crystal & symmetry & functional & formation energy [eV/atom] \\
\hline
Fr₂SbBr₆ & Fm3̄m, cubic & r2SCAN+rVV10 & -1.30 \\
Ra₅HO₄ & C2/m, monoclinic & DFT-r2SCAN & -2.04 \\
AgSb₂O₆ & C2/m, monoclinic & DFT-r2SCAN & -1.17 \\
KCa₂PuO₆ & R3, rhombohedral & DFT-r2SCAN & -2.74 \\
C₁₀H₁₂N₄O₄ & P2₁, monoclinic & r2SCAN+rVV10 & -0.31 \\
K₆NiSi₂O₈ & P1̄, triclinic & r2SCAN+U & -2.27 \\
Ti₄Cr₂In₃C₃ & C2/c, monoclinic & DFT-r2SCAN & -0.51 \\
AgMnIrCl₆ & P3̄1c, trigonal & r2SCAN+U & -0.98 \\
SrCoGe & Pnma, orthorhombic & DFT-r2SCAN & -0.31 \\
BeFeGe₂O₆ & C2/c, monoclinic & r2SCAN+U & -2.03 \\
Rb₂NpF₆ & P3̄1m, trigonal & DFT-r2SCAN & -3.58 \\
HfNb & Imma, orthorhombic & DFT-r2SCAN & 0.05 \\
Zn₇Al & I4/mmm, tetragonal & DFT-r2SCAN & 0.04 \\
CsNb₃SBr₇ & P2₁/c, monoclinic & r2SCAN+rVV10 & -1.35 \\
Rb3AgCu2F9 & P-3m1 & DFT-r2SCAN & -2.28 \\
SrAlSn & P6₃/mmc, hexagonal & DFT-r2SCAN & -0.53 \\
KLi₂Bi & Pmmn, orthorhombic & r2SCAN+rVV10 & -0.60 \\
Cs₂CrI₂Cl₂ & Cmce, orthorhombic & r2SCAN+U+rVV10 & -1.64 \\
SrCuZn₂ & R3̄m, rhombohedral & DFT-r2SCAN & -0.20 \\
VMoIr₂ & P4/mmm, tetragonal & DFT-r2SCAN & -0.42 \\
Li₃Fe₂(AsO₄)₃ & P2₁/c, monoclinic & r2SCAN+U & -1.79 \\
Ti3Ir2Ga & P4/mmm & DFT-r2SCAN & -0.78 \\
Sc₅Zn₄Al & P4/mmm, tetragonal & DFT-r2SCAN & -0.42 \\
K₂H₇P₃O₉ & P1̄, triclinic & DFT-r2SCAN & -1.64 \\